First-principles data

Formula, Space group, Case, Method, Remark, Result, measured
FeNi3Al4, P4/mmm, -, HSE, without LO-TO splitting, highest Γ-point phonon frequency 438 cm⁻¹, -
BaSr2CaZn, P4/mmm, -, MS2, doubtful: it includes the strain energy of another functional's geometry, E_form 0.01 eV per atom, -
LiAlI4, I-4, -, GGA-PBEsol, -, direction-averaged hole mass m_h (harmonic mean) 1.239 mₑ; arithmetic mean of the Voigt and Reuss shear moduli 3.41 GPa; isotropic Young's modulus in the Voigt–Reuss–Hill (VRH) scheme 8.59 GPa; C11 8.97 GPa; C12 2.13 GPa, -
chalcopyrite AgTlSe2, -, (100) in-plane biaxial strain of -2.25%, GGA-PBEsol, without LO-TO splitting, highest Γ-point phonon frequency 180 cm⁻¹, -
Sr3CeHg4, Im-3m, -, GGA-PBEsol, -, E_form -0.50 eV per atom, -
Zr2PtS2Se4, P3m1, -, rVV10, -, average volume per atom 23.7 A^3/atom, -
Hf3SnH, Pm-3m, -, BEEF-vdW, -, incompressibility 122 GPa, -
TiNi5Al4, P4/mmm, -, MACE-MPA-0 (machine-learned potential), -, C44 101.3 GPa; Poisson's ratio (Voigt–Reuss–Hill average) 0.344; isotropic aggregate V_P 6.284 km/s; transverse wave speed c_T in a polycrystalline solid 3.066 km/s; θ_D from elastic constants 443.8 K, -
Sr2CuPdCl8, Fmmm, -, HSE, not the ground state, maximum phonon frequency at Γ (simulation cell) 314.8 cm⁻¹; excess enthalpy over a mechanical mixture of I4/mcm SrCuCl4 and I4/mcm SrPdCl4 -0.212 meV/atom, -
PbB2ZrS6, R-3, -, GGA-PBEsol, -, C33 53.35 GPa; C44 20.25 GPa; maximum phonon frequency at Γ (simulation cell) 818.3 cm⁻¹; Poisson's ratio (Voigt–Reuss–Hill average) 0.337; isotropic aggregate V_P 4.645 km/s; transverse wave speed c_T in a polycrystalline solid 2.302 km/s, -
Sr2Mn2OTe2F2, I4/mmm, -1.5% uniaxial deformation along [110], r²SCAN, -, highest spin magnetic moment among all atomic sites 4.128 μ_B; strain energy per atom 1.417 meV/atom; applied uniaxial stress (σ > 0 for tension) -1.498 GPa, -
Pb2SnSTe2, P3m1, "+1.6% biaxial strain in the (0001) plane, other dimensions held", r²SCAN, without LO-TO splitting, highest Γ-point phonon frequency 173 cm⁻¹, -
CaTiN2, P4/nmm, cell parameters taken from CaHfN2, GGA-PBEsol, -, lowest zone-center optical phonon frequency (negative if imaginary) 27.82 cm⁻¹, -
Mg4YSc3Ir2, Amm2, -, PET-OMAD-S (machine-learned potential), -, lowest zone-center optical phonon frequency (negative if imaginary) 97.53 cm⁻¹, -
MgCd2S2Se, I-4m2, +0.8% biaxial strain in the (001) plane, r²SCAN, -, strain energy per atom 0.405 meV/atom; direction-averaged in-plane stress σ_ip (positive for tension) 0.361 GPa, -
CsZnSb, P-6m2, -, HSE, -, E_form -0.47 eV per atom, -
ordered Ag2ZnSiSe1.5S2.5, P1, +4.5% axial strain along [100] at fixed cross-section, GGA-PBEsol, without LO-TO splitting, highest Γ-point phonon frequency 476 cm⁻¹, -
CdPbF6, R-3, -, N12, doubtful: it includes the strain energy of another functional's geometry, E_form -2.10 eV per atom, -
Cu2In, Cmcm, -, LDA, -, DOS within ~0.2 eV of E_F 0.268 states/eV per atom, -
AgSiP, R3m, -, PET-OMat-S+D3(BJ) (machine-learned potential), -, E_form -0.02 eV per atom, -
LaPdMnGe2, I-4m2, (110) in-plane biaxial strain of +2%, HSE, -, DOS within ~0.2 eV of E_F 0.248 states/eV per atom; electron spin polarization in an energy window around E_F 8.60 %; highest spin magnetic moment among all atomic sites 4.348 μ_B; strain energy per atom 8.310 meV/atom; direction-averaged in-plane stress σ_ip (positive for tension) 3.292 GPa, -
L10 MnPd, -, -, TM, -, DOS within ~0.4 eV of E_F 0.504 states/eV per atom; highest spin magnetic moment among all atomic sites 3.891 μ_B, "MnPd (CuAuI type, P4/mmm): ordered moment 4.4 μB (for Mn, 298 K, neutron diffraction)"
Ca2SrCl6, P-62m, -, r²SCAN, -, lowest zone-center optical phonon frequency (negative if imaginary) -74.08 cm⁻¹, -
Ta2O5, Cmmm, "+2.4% biaxial strain in (010), no Poisson relaxation", HSE, -, calculated energy band gap 3.42 eV, unstrained Ta2O5 (phase not stated): band gap 3.9 eV
ordered In0.5Ga0.5N, P-4m2, (100) in-plane biaxial strain of -2%, r²SCAN, -, lattice constant c 4.702 Å; ρ 6.747 g/cm^3; nearest-neighbor distance averaged over all atoms 2.000 Å; shortest In nearest-neighbour distance 2.124 Å; first-shell In bond distance (max.) 2.130 Å; strain component in the direction normal to (100) 1.473 %, -
Ta3Fe, P4/mmm, -, SOGGA, -, DOS within ~0.2 eV of E_F 0.652 states/eV per atom; ⟨v_F⟩ 4.958 10⁵ m/s; electron spin polarization in an energy window around E_F 20.04 %; highest spin magnetic moment among all atomic sites 0.816 μ_B, -
YVO4, P2/c, cell parameters taken from InVO4, HSE, -, calculated minimum direct band gap 3.629 eV, unstrained YVO4 (I41/amd): band gap 3.8 eV
BeZn4S2Se3, R3m, -, r²SCAN, -, E_form -0.88 eV per atom, -
AgLaCoAl2, P4/mmm, cell parameters taken from MgLaCoAl2, PBEsol+SOC, -, DOS within ~0.2 eV of E_F 0.686 states/eV per atom; highest spin magnetic moment among all atomic sites 0.000 μ_B, -
TiTa3, Immm, at 8 gigapascals, r²SCAN, -, lowest zone-center optical phonon frequency (negative if imaginary) 65.74 cm⁻¹, -
TiMo2, P4/nmm, -, OFR2, -, DOS within ~0.2 eV of E_F 1.011 states/eV per atom, -
Pb3GeO6, R-3, -, TASK, -, direction-averaged hole mass m_h (harmonic mean) 1.153 mₑ, -